Simulation summary

Task: estimate the r2SCAN+rVV10 result for TaWTe4 [P-6m2].
Answer: DOS within ~0.2 eV of E_F 0.477 states/eV per atom

Task: estimate the DFT (PBEsol) result for Br3CsSc [P6_3/mmc] (lattice parameters set to CsTiBr3 values).
Answer: average distance from each atom to its closest neighbor 2.880 Å and avg. NN distance at the Sc site (8 neighbors) 2.745 Å

Task: estimate the MACE-MPA-0 (machine-learned potential) result for ordered Sn0.25Ge0.75O2 [Immm].
Answer: enthalpy of formation -1.76 eV atom⁻¹

Task: estimate the PET-OMat-S (machine-learned potential) result for Ag3AsCa3P2 [P-62m] (67% unlike-species pairs, P-62m ordering).
Answer: atomic volume 20.8 Å³/atom

Task: estimate the hybrid DFT (HSE06) result for C2SiTi [P3m1] (+2.4% biaxial strain in (0001), no Poisson relaxation).
Answer: calculated E_g (direct) 1.761 eV

Q: What does LDA (VWN) give for tetrataenite (FeNi)?
A: The magnetic moment is 1.55 μB per atom.
Experimentally, Fe0.5Ni0.5 (alloy, Fm-3m) has a saturation moment per atom of 1.56 μB (single crystal, 300 K, disordered, volume magnetization).

Task: estimate the DFT (r2SCAN) result for InSr [Pm-3m] (remark: doubtful).
Answer: atomic volume 33.5 Å³/atom

Task: estimate the DFT (PBEsol) result for K4Ag2AsBi [Amm2] (-1.5% biaxial strain in the (001) plane).
Answer: lowest zone-centre optic mode frequency (negative when imaginary) 53.47 cm-1

Q: What does DFT (PBEsol) give for MoNbS2Se2 [P3m1] (biaxial ε_∥ = -0.8%, (0001) plane)?
A: The DOS within ~0.2 eV of E_F is 0.463 states/eV per atom.

Task: estimate the GLLB-SC result for S5SeSn2Ti [P3m1].
Answer: calculated E_g 0.54 eV

Q: What does MACE-MPA-0 (machine-learned potential) give for Ba2O6TaTi [P4/mmm] (biaxial ε_∥ = +1.2%, (100) plane)?
A: The atomic volume is 14.0 Å³/atom.

Q: What does PBE+U give for O4SiTi [F-43m]?
A: The compression modulus is 111 GPa.

Task: estimate the MACE-MPA-0 (machine-learned potential) result for CaO2Zn [I4_1/amd].
Answer: lowest zone-centre optic mode frequency (negative when imaginary) -125.7 cm-1

Task: estimate the DFT (PBE) result for Co2NiPdPt2 [C2/m] (at 1.5 GPa).
Answer: atomic volume 13.3 Å³/atom

Q: What does DFT-LDA give for Bh CoPt [P-6m2] (at 6 GPa)?
A: The magnetic moment is 1.07 μB per atom.
When CoPt (CuAu type, P4/mmm) at ambient pressure is measured, the saturation moment per atom is 1 μB (0 K, ordered state).

Task: estimate the SevenNet-l3i5+D3(BJ) (machine-learned potential) result for ordered In0.5Ga0.5Se [R3m] (biaxial ε_∥ = -2.4%, (0001) plane).
Answer: lowest zone-centre optic mode frequency (negative when imaginary) 35.56 cm-1

Q: What does GFN1-xTB (tight binding) give for ordered WS1.5Se0.5 [P-3m1] (biaxial ε_∥ = +2.4%, (0001) plane) (remark: without LO-TO splitting)?
A: The highest-frequency Γ mode without LO–TO splitting is 432 cm-1.

Task: estimate the DFT-LDA result for Ni [P6_3/mmc] (remark: without LO-TO splitting).
Answer: highest-frequency Γ mode without LO–TO splitting 324 cm-1

Task: estimate the TPSS result for HfO2 [P42/nmc] (-1% biaxial strain in the (001) plane).
Answer: calculated E_g 4.76 eV
As measured, unstrained HfO2 (phase not stated) has a band gap of 6.0 eV.

Q: What does DFT (PBEsol) give for ordered Si0.5Ge0.5 [Imm2]?
A: The m_h* (harmonic average over directions) is 0.149 mₑ.

Q: What does DFT-LDA give for a 2D sheet of ITl?
A: The lowest zone-centre optic mode frequency (negative when imaginary) is 20.37 cm-1.

Q: What does PET-OMAD-S (machine-learned potential) give for TaNb3P4 [C2]?
A: The enthalpy of formation is -1.09 eV atom⁻¹.

Q: What does DFT (PBEsol) give for ordered InGa0.5Al0.5O3 [R3] (+1% uniaxial deformation along [0001])?
A: The average lateral strain is -0.194 %.

Task: estimate the DFT (PBEsol) result for Cu2CdSiSe4 [I-4] (+2.4% biaxial strain in the (001) plane).
Answer: m_e* 0.06 mₑ

Task: estimate the EAM (force field) result for Fe2Ni3PdPt2 [Pmm2] (remark: without LO-TO splitting).
Answer: highest-frequency Γ mode without LO–TO splitting 265 cm-1

Task: estimate the DFT (PBEsol) result for Al6AsSb5 [Pm] (+3% uniaxial deformation along [100]).
Answer: m_e* 0.11 mₑ

Task: estimate the DFT (PBEsol) result for Bi4AsO4Br [C2/m] (at 2 GPa).
Answer: atomic volume 19.0 Å³/atom

Q: What does DFT (r2SCAN) give for O8ScTa2Y [P2] (+1.5% biaxial strain in (010), no Poisson relaxation)?
A: The average in-plane stress (σ_xx + σ_yy)/2 (tensile > 0) is 6.166 GPa.

Q: What does EAM (force field) give for AgCoCu [P3m1]?
A: The elastic modulus C44 is 33.83 GPa, the Poisson's ratio (Hill) is 0.368, the longitudinal wave velocity of the polycrystalline aggregate is 4.459 km s⁻¹, the polycrystalline transverse sound velocity is 2.037 km s⁻¹ and the Debye temperature from elastic constants is 285.7 K.

Task: estimate the revPBE result for Ga3Al3P5As [P3m1].
Answer: m_e* 0.33 mₑ

Task: estimate the GFN1-xTB (tight binding) result for ordered CoGe0.25Si0.75 [R3] (+1.5% biaxial strain in (0001), no Poisson relaxation).
Answer: energy relative to the unstrained structure 6.573 meV/atom and average in-plane stress (σ_xx + σ_yy)/2 (tensile > 0) 5.750 GPa

Q: What does DFT (PBEsol) give for CoCu2Ni [P3m1] (-2.4% biaxial strain in (0001), no Poisson relaxation)?
A: The magnetic moment is 0.44 μB per atom.